r²SCAN+U predicts that NiCl2 in Fd-3m has a magnetization M of 0.67 μB/atom.
DFT (PBE) predicts that magnesite (MgCO3) in R-3c has a magnetization M of 0.00 μB/atom.
r²SCAN0 predicts that F6 Si1 Sr1 in Fm-3m, cubic has a magnetization M of 0.00 μB/atom.
HSE06 hybrid DFT gives O2 Rb1 Y1 in P63/mmc, hexagonal a magnetization M of 0.00 μB/atom.